DFT results

r²SCAN+D3(BJ) gives CaS2 in P-3m1 a density of states N(E) averaged over approximately EF ± 0.2 eV of 1.090 states/eV per atom, a mean carrier speed at the Fermi energy of 2.586 10⁵ m/s and a ΔE relative to Pna21 of 795.1 meV per atom.

HSE06 gives TaPt2S2Se4 in P3m1 a density of states N(E) averaged over approximately EF ± 0.2 eV of 0.188 states/eV per atom.

rev-vdW-DF2 gives FePS4 in C2/m a density of states N(E) averaged over approximately EF ± 0.2 eV of 0.343 states/eV per atom, a degree of spin polarisation around EF of -87.24 % and a largest local spin magnetic moment μ_spin of 0.968 μB.

PBEsol gives Mn2YGeSi in I4mm a density of states N(E) averaged over approximately EF ± 0.2 eV of 0.570 states/eV per atom, a degree of spin polarisation around EF of -17.54 %, a largest local spin magnetic moment μ_spin of 1.889 μB, a magnetocrystalline anisotropy energy (MAE, easy axis positive) of 0.189 meV per atom, a magnetocrystalline anisotropy energy per unit volume (positive values favor an easy axis) of 1.946 MJ/m³ and a mL (most magnetic element) of 0.026 μB.

mBEEF predicts that SbGa2NAs2 in Imm2 has a density of states N(E) averaged over approximately EF ± 0.2 eV of 0.293 states/eV per atom.

HSE06 predicts that Ru2Mo3V4 in P-3m1 has a density of states N(E) averaged over approximately EF ± 0.2 eV of 0.435 states/eV per atom.

PBEsol predicts that Ir3Ru in Pm-3m has a density of states N(E) averaged over approximately EF ± 0.2 eV of 0.940 states/eV per atom, an isotropic shear modulus μ (Hill approximation) of 252.5 GPa, a Young's modulus E in the Hill approximation of 620.6 GPa, a C11 of 646.0 GPa, a C12 of 249.2 GPa and a C44 of 296.7 GPa.

LDA predicts that a nanosheet of ReWSeS3 has a density of states N(E) averaged over approximately EF ± 0.2 eV of 0.506 states/eV per atom.

PBEsol gives ordered TiSbTe0.5Se0.5 in Imm2 a density of states N(E) averaged over approximately EF ± 0.2 eV of 0.195 states/eV per atom.

HSE06 gives AgPd2RhMg4 in R-3m a density of states N(E) averaged over approximately EF ± 0.2 eV of 0.372 states/eV per atom.

HSE06 gives Zn3IrTa4 in Pmmm a density of states N(E) averaged over approximately EF ± 0.2 eV of 0.345 states/eV per atom.

AM05 gives V3B4 in Immm (+3% shear deformation between [001] and [010]) a density of states N(E) averaged over approximately EF ± 0.2 eV of 0.410 states/eV per atom.